vdW-DF3-opt1 gives the point defect As_i (q = 0) in As5In7Sb2 (Immm, orthorhombic) (supercell size: 28 atoms, reference: pure elements) (remark: doubtful: it includes the strain energy of another functional's geometry) an E_f of 0.7 eV.
DFT-r2SCAN predicts that the point defect Zr_In in zinc-blende AsIn (1 out of 27) has a unit cell dimension a of 6.120 Å, an average bond length at the dopant site (4 nearest neighbors) of 2.625 Å and a relative variation of the volume per atom of 0.586 %.
SevenNet-0 (machine-learned potential) predicts that CoNi4(10-11) surface (R-3m, rhombohedral) (slab thickness = 8.5 Å) has an E_surf of 2.1 J/m2.
DFT-PBEsol predicts that a neutral S vacancy in Ti2S3 (P-31c) (40-atom cell) has a DOS within ~0.4 eV of EF of 0.644 states/eV per atom.